DFT results

Task: estimate the DFT (r2SCAN) result for a monoclinic Ba₃Si₂As₄(001) slab (space group C2/c).
Answer: semilocal electron affinity 2.81 eV and semilocal ionisation energy 3.86 eV